Calculated properties

Calculations on thermal ALD of CuAl on Al/Cu-terminated η2-CuAl(001) (axes b < c < a) from [CuI]3, then Al(C2H5)3 (doses: 10 Pa for 2 s then 100 Pa for 10 s, with 5 s purges) with a mean-field microkinetic model on optB88-vdW//rev-vdW-DF2 (worse than guessing on published processes) (remark: this model missed its lab check; growth may be false or begin too cold, as the functionals may put it too far downhill; growth from the precursor alone may be false; unlimited, CVD-like growth from an endless supply of gas, off the film's composition) yield a net Al gain per ALD cycle at a substrate temperature of 100 °C of 0.00 atoms/nm², a net Cu gain per ALD cycle at a substrate temperature of 100 °C of 0.24 atoms/nm², a net Al gain per ALD cycle at a substrate temperature of 300 °C of 410 atoms/nm², a net Cu gain per ALD cycle at a substrate temperature of 300 °C of 6000 atoms/nm², a net Al gain per ALD cycle at a substrate temperature of 400 °C of 14000 atoms/nm² and a net Cu gain per ALD cycle at a substrate temperature of 400 °C of 67000 atoms/nm².